Calculated properties

formula; space group; functional; monolayer ionization potential [eV]; vacuum level difference across the freestanding monolayer [eV]; theoretical ΔE_g (free-standing 1L − bulk) [eV]; isolated-layer net areal moment density m/A [μB per nm²]
NaScZrTe4; R3m; r²SCAN+rVV10; 5.44; 1.37; 0.00; 0